First-principles data

Within r2SCAN+rVV10, the reaction O-H* + GaMe3 → O-GaMe2* + CH4 (first ligand exchange) on hydroxylated w-ZnO(101̄0) (3.0 terminal OH, 3.0 bridging OH and 3.0 H₂O per nm²) (lateral cell area of 1.34 nm²) is found to have a Ga-O internuclear distance across the new bond in the optimized product structure of 1.91 Å.